Task: estimate the r2SCAN+rVV10 result for AgInSnS4 (Imma, #74).
Answer: computed band gap 0.94 eV

Q: What does DFT (r2SCAN) give for LiRuGe (P-3m1)?
A: The average volume per atom is 13.3 Å3/atom.